Within WC, AlAgCo<sub>2</sub> [P3m1] is found to have a total magnetic moment per atom of 0.80 Bohr magnetons per atom.